Calculated properties

a-Al₂O₃/a-InGaZnO₄ stack, added F atom (bonded to 1 Ga at 1.91 Å and 1 Zn at 2.09 Å with an angle of 115°; 2.3 Å into the amorphous InGaZnO4 from the interface) at an O vacancy with added F (charge +1; 2.3 Å into the amorphous InGaZnO4 from the interface) in a stack; hybrid DFT (HSE06) (remark: one small model of the interface); ground-state intrinsic atomic orbital (IAO) charge on the fluorine atom -0.58 e